DFT results

compound & space group & case & theory & remark & result \\
\hline
Mg6Ga5N & R-3c & neutral Mg interstitial, 24-atom cell, from the pure elements & DFT-PBEsol & - & formation energy 1.07 eV \\
ordered In$_{0.75}$Ga$_{0.25}$Te$_{0.5}$Se$_{0.5}$ & Pm & - & r²SCAN+D3(BJ) & - & mean distance from Se to its 3 nearest neighbours 2.622 Å; mean distance from Te to its 3 nearest neighbours 2.787 Å \\
CrAl12 & - & (001) film, about 8 Å thick, with Ga for the outermost Al & HSEsol & doubtful & magnetic moment 0.16 μB per atom \\
scandium iron cobalt antimonide ScFeCo$_{2}$Sb$_{2}$ & Pmn2$_{1}$ & (0 1 0) slab, 8.2 Å thin film & PBEsol+DMFT & - & calculated band gap 0.00 eV \\
W4B3 & C2/m & - & WC & - & calculated band gap 0.00 eV \\
strontium copper nickel arsenide Sr$_{2}$Cu$_{3}$NiAs$_{4}$ & P$\bar{4}$m2 & - & BEEF-vdW & - & density of states within about 0.4 eV of the Fermi level 0.425 states/eV per atom \\
hafnium tin platinum sulfide HfSnPtS$_{6}$ & P3m1 & neutral Hf$_{Sn}$ defect, 36-atom cell, chemical potentials of the pure elements & DFT (LDA) & doubtful: it includes the strain energy of another functional's geometry & formation energy -3.07 eV \\
Pt2S3Se & - & Te substituting for S (site 1 of 3) in a sheet, 5.56% Te & DFT (r2SCAN) & - & calculated widest gap near the Fermi level 1.741 eV; calculated gap between filled and empty levels 1.741 eV \\
TiHg & - & (101) film, about 14 Å thick, with Ag for the outermost Hg & hybrid DFT (HSE06) & doubtful & work function 4.03 eV \\
titanium telluride Ti$_{3}$Te & Pm$\bar{3}$m & (1 1 1) slab, 14.1 Å thin film & DFT (LDA) & - & density of states within about 0.2 eV of the Fermi level 1.276 states/eV per atom \\
CaY3Zr2N6 & C2/m & (100) surface, 14.2 Å film & HSE12s & - & calculated band gap 0.00 eV \\
Ca-Ti-Ga compound CaTi$_{2}$Ga$_{4}$ & I4/mmm & neutral Vac$_{Ti}$ defect, 28 atoms per supercell & hybrid DFT (HSE06) & - & density of states within about 0.4 eV of the Fermi level 0.531 states/eV per atom \\
Ir-Pt compound Ir$_{2}$Pt & P$\bar{3}$m1 & (0001) slab, 13.4 Å thin film & hybrid DFT (HSE06) & - & density of states within about 0.2 eV of the Fermi level 1.074 states/eV per atom \\
Sr-Au-Cu compound Sr$_{3}$Au$_{4}$Cu$_{2}$ & C2/m & - & DFT (r2SCAN) & - & density of states within about 0.4 eV of the Fermi level 0.373 states/eV per atom \\
TiTa$_{3}$C$_{3}$Si & Cm & neutral Vac$_{C}$ defect (next to 3 Ta and 2 Ti), 24-atom cell, chemical potentials of the pure elements & DFT (LDA) & doubtful: it includes the strain energy of another functional's geometry & formation energy 1.70 eV \\
LaAuBi & P63/mmc & In substituting for Au, 1 in 12 & PET-OMAD-S+D3(BJ) (machine-learned potential) & - & substitution energy 1.06 eV \\